{"compound": "Ca2Pd3O8", "space_group": "C2/m", "method": "r2SCAN", "electron effective mass m* [m_0]": 2.10}
{"compound": "Na2GeOS2", "space_group": "Cmc2_1, #36", "method": "r2SCAN", "electron effective mass m* [m_0]": 0.44}